tin(IV) fluoride in I4/mmm | PET-OMATPES (a learned potential that was trained on r2SCAN), at its own relaxed structure and not DFT's | formation energy from the elements -2.61 eV/atom; vs measured: formation enthalpy -2.463 eV/atom (298.15 K)